r2SCAN+rVV10 run on BaTaSe3 [P21/c] finished: per-atom electron population of the occupied Ba(5p) states = 6.0, occupied Ba 5p band center relative to the valence band maximum = -13.48 eV, per-atom electron population of the occupied Ta(5d) states = 3.8, per-atom electron population of the occupied Se(4p) states = 4.8, occupied Se 4p band center relative to the valence band maximum = -3.01 eV
r2SCAN+U+rVV10 run on Pb3MnCl8 [C222, orthorhombic] finished: net spin moment = 0.42 Bohr magnetons per atom